At the DD-RSH-CAM level, substitutional molybdenum on the lead site in TiZrPb$_2$O$_6$ (R3m, rhombohedral) (Wyckoff 3a site, 9-fold coordinated by O, mean neighbour distance 2.77 Å) (remark: this charge state isn't settled) shows a displacement of Mo from the lattice site in charge state +1 of 0.99 Å.